Simulation summary

bare α-Al2O3(0001), surface O atom (bonded to 5 Al; 2.2 Å below the adsorbate-free surface's top heavy atom; one of 2 alike) beside reacted SiH2 (split into Si (on O) and 2 × H (on Al)), coverage 0.73 per nm² by r2SCAN+rVV10 (remark: other products may be lower) => distance from O to its nearest bonded Al neighbour 1.86 Å, longest O–Al bond length 2.13 Å